DFT results

We ran r²SCAN+rVV10 on rhombohedral Ag2Pt3IrSe8 [R-3m, no. 166] and found that its bulk modulus is 94 GPa. We ran r²SCAN+rVV10 on the (10-11) face of hexagonal CaGa2P2 [P63/mmc, no. 194] (remark: may be polar) and found that its surface energy γ is 1.10 J m-2. When a Sc substitutional on Zr in tetragonal Zr2TiO6 [P42/mnm, no. 136] is calculated with the study of a defect (r²SCAN, against HSE06's band edges, with one trapped carrier's self-interaction removed), the mid-gap defect formation energy in the most favourable chemical-potential limit is -0.15 eV. We ran r2SCAN on tetragonal YGeO [P4/nmm, no. 129] and found that its net spin moment is 0.00 μB per atom. When tetragonal La3BiO2 [I4/mmm, no. 139] is calculated with r²SCAN+rVV10, the net spin moment is 0.00 μB per atom. We ran r2SCAN on orthorhombic Dy3Rh2Ga9 [Immm, no. 71] and found that its density ρ is 8.96 g/cm3, its formation energy ΔEcp relative to the most competing phases is 22 meV per atom and its DOS(EF) is 0.30 per eV per atom. When triclinic Er2CuGe4O12 [P-1, no. 2] is calculated with r2SCAN, the formation energy is -2.29 eV atom⁻¹. When the (210) face of orthorhombic LaTiBi3 [Pbcm, no. 57] is calculated with r²SCAN+rVV10, the WF is 4.07 eV. We ran r2SCAN on orthorhombic ZnAlAsS [Pca21, no. 29] and found that its density ρ is 3.91 g/cm3, its formation energy ΔEcp relative to the most competing phases is 7 meV per atom and its cohesive energy is 3.52 eV atom⁻¹. When orthorhombic AgInTeSe [I212121, no. 24] is calculated with HSE06, the calculated direct band gap is 0.95 eV and the calculated band gap in the presence of spin-orbit coupling is 0.77 eV. When the (332) face of tetragonal Zr4CuP [P4/mcc, no. 124] is calculated with r2SCAN, the surface energy γ is 1.83 J m-2. We ran HSE06 on monoclinic Zn3FeSn4P16O48 [P2, no. 3] and found that its calculated energy band gap is 4.23 eV. We ran r2SCAN on the (301) face of orthorhombic YPd2Si [Pnma, no. 62] and found that its WF is 4.03 eV. We ran the study of adsorption in BEEF-vdW (on RPBE's structures) on the (001) surface of Ba2Nb5O9 [P4/mmm] and found that its BEEF-vdW ensemble standard deviation of the CO adsorption energy is 0.14 eV. When monoclinic Hf2Se3 [Cc, no. 9] is calculated with r²SCAN+rVV10, the average volume per atom is 22.2 Å3/atom. When Ag2Ga2SeS3 [C2] is calculated with r2SCAN, the r2SCAN high-frequency relative permittivity is 6.58. We ran r2SCAN on hexagonal Ca2InN [P63/mmc, no. 194] and found that its bulk modulus is 44 GPa. When orthorhombic Zr2Ni3Al5 [Cmc21, no. 36] is calculated with r2SCAN, the average volume per atom is 15.1 Å3/atom. We ran r2SCAN on tetragonal Ba2ScPt7As3 [I-4m2, no. 119] and found that its bulk modulus is 123 GPa. We ran r2SCAN on orthorhombic Mo3Rh4 [Cmcm, no. 63] and found that its formation energy is -0.22 eV atom⁻¹. When rhombohedral Ca4S3 [R-3m, no. 166] is calculated with r²SCAN+rVV10, the formation energy is -2.09 eV atom⁻¹. We ran r2SCAN on a Si interstitial defect in tetragonal Ti4MoC4 [I4/m, no. 87] and found that its binding energy of a single interstitial Si atom is -1.80 eV, its relaxation volume of one Si interstitial is 12.7 Å³ and its total magnetic moment of the cell with one extra Si atom relative to the pristine cell is 0.00 μB. We ran r2SCAN on tetragonal Mn3Fe4 [I4/mmm, no. 139] and found that its elongation of the equilibrium crystal habit is 1, its Wulff shape flatness is 1.02, its largest {hkl} Wulff area fraction is 21 %, its surface energy weighted by Wulff facet area fractions is 2.043 J m-2, its formation energy ΔEf for a 5 nm crystallite is 0.265 eV atom⁻¹ and its ECS sphericity is 0.95. When hexagonal Tb6FeBi2 [P-62m, no. 189] is calculated with r²SCAN+rVV10, the bulk modulus is 59 GPa. When YCu18Sc17O36 [P-3m1] is calculated with r²SCANh, the formation energy is -2.63 eV atom⁻¹. We ran RPBE on the (100) face of tetragonal SrAg8Al4 [I4/mmm, no. 139] and found that its DFT-RPBE adsorption energy E_ads of H is -0.05 eV. We ran r2SCAN on orthorhombic Nd3FeO6 [Cmc21, no. 36] and found that its formation energy is -3.20 eV atom⁻¹. When CsCl-type ZrOs is calculated with r2SCAN, the formation energy is -0.62 eV atom⁻¹. When α-Ga4GeO8 [C2/m, no. 12] is calculated with HSE06, the calculated direct band gap is 4.27 eV. We ran r2SCAN on CuAuF5 [P-1] and found that its net spin moment is 0.00 μB per atom. When the (100) face of tetragonal Rh2HfAl [I4/mmm, no. 139] is calculated with r2SCAN, the WF is 4.30 eV. We ran r2SCAN on the (10-14) face of trigonal SrCa5O6 [P-3m1, no. 164] and found that its IP is 4.11 eV.